First-principles data

[DFT-HSE06] h-BN, Al_B–V_N, at the measured lattice, charge 0, spin 1/2, about C2 symmetry, nucleus: B with 3 N at 1.44 Å, 2.47 Å from the atom with the most spin, mean of 2 alike (remark: in a test radical the isotropic part was over 25% off the all-electron value): smallest-magnitude principal value of the ¹¹B hyperfine tensor = 12.3 MHz, intermediate-magnitude principal value of the ¹¹B hyperfine tensor = 12.7 MHz, largest-magnitude principal value of A(¹¹B) = 17.7 MHz, core spin-polarisation contribution to the ¹¹B Fermi contact term = -1.21 MHz